Task: estimate the DFT (PBEsol) result for Ag2GaAlO4 [Pc, no. 7].
Answer: mean electron effective mass 0.29 electron masses

Q: What does GLLB-SC give for Ga2BiBr [R3m, no. 160]?
A: The mean electron effective mass is 0.09 electron masses.

Q: What does DFT (r2SCAN) give for β-Ge3N4 [P63/m]?
A: The mean electron effective mass is 0.25 electron masses.

Task: estimate the DFT (PBE) result for CaSnMoO6 [P312].
Answer: mean electron effective mass 0.80 electron masses

Task: estimate the DFT (PBE) result for CuGaPCl [I212121, no. 24] (under biaxial strain of -0.5% in the (001) plane).
Answer: mean electron effective mass 0.18 electron masses

Task: estimate the DFT (PBE) result for Sc2GaAl3N6 [P-1, no. 2].
Answer: mean electron effective mass 0.32 electron masses

Task: estimate the PBE+D3(BJ) result for NbSe2Br2 [C2/m] (+2.4% biaxial strain in the (001) plane).
Answer: mean electron effective mass 0.56 electron masses

Q: What does DFT (LDA) give for Sn2AlTaO6 [P4/mmm, no. 123] (remark: doubtful)?
A: The mean electron effective mass is 0.39 electron masses.

Task: estimate the DFT (PBE) result for Ti2Si3C5 [P3m1, no. 156] (at 2 GPa).
Answer: mean electron effective mass 0.70 electron masses

Q: What does DFT (PBEsol) give for Bi4NO4I [C2/m, no. 12]?
A: The mean electron effective mass is 0.22 electron masses.

Q: What does DFT (PBEsol) give for InGa3Al2N6 [P3m1, no. 156] (under biaxial strain of +1% in the (11-20) plane)?
A: The mean electron effective mass is 0.19 electron masses.

Task: estimate the DFT (PBE) result for Ba2InTaO6 [P4/mmm, no. 123] (under biaxial strain of -1% in the (110) plane) (remark: doubtful).
Answer: mean electron effective mass 0.45 electron masses

Task: estimate the PBE+D3(BJ) result for MgSn5O6 [P4mm] (+1.2% biaxial strain in the (001) plane).
Answer: mean electron effective mass 0.34 electron masses

Task: estimate the WC result for YInAl2N4 [R3m].
Answer: mean electron effective mass 0.48 electron masses

Task: estimate the DFT (PBEsol) result for CaTiMoO6 [P312].
Answer: mean electron effective mass 2.37 electron masses

Task: estimate the DFT (PBE) result for ScInSi2O7 [C2].
Answer: mean electron effective mass 0.53 electron masses

Q: What does DFT (LDA) give for BiBr3 [P6322, no. 182] (under biaxial strain of -1.5% in the (0001) plane) (remark: doubtful)?
A: The mean electron effective mass is 0.55 electron masses.

Task: estimate the DFT (PBEsol) result for Pb2ZrTiO6 [P4/mmm, no. 123] (remark: doubtful).
Answer: mean electron effective mass 0.75 electron masses

Q: What does DFT (PBEsol) give for LaScAl2O6 [Imm2]?
A: The mean electron effective mass is 1.59 electron masses.

Q: What does DFT (LDA) give for B2TaNbO8 [I-4m2, no. 119] (+2% [110] uniaxial strain, lateral dimensions fixed) (remark: doubtful: the result may have an error that comes from the set-up or the analysis)?
A: The mean electron effective mass is 3.57 electron masses.

Q: What does mBJ give for ZnCl2 [R-3m, no. 166] (using the MnCl2 cell parameters)?
A: The mean electron effective mass is 0.55 electron masses.

Q: What does DFT (PBE) give for TlI-type TlBr (remark: doubtful)?
A: The mean electron effective mass is 0.27 electron masses.
Experiment gives TlBr (cubic, Pm-3m) an electron mass of 0.5 m_e (polaron).

Task: estimate the DFT (PBE) result for ScAlSi2O7 [C2, no. 5] (under biaxial strain of +0.75% in the (100) plane).
Answer: mean electron effective mass 1.71 electron masses

Q: What does DFT (PBE) give for TiSi3O8 [P3, no. 143] (remark: doubtful)?
A: The mean electron effective mass is 4.41 electron masses.